formula	space group	theory	result
Ti8GaN4	I4/m	MACE-MPA-0 (machine-learned potential)	volume per atom 12.6 Å^3/atom
Ba2HgNPt	P4/mmm	hybrid DFT (HSE06)	compression modulus 57 GPa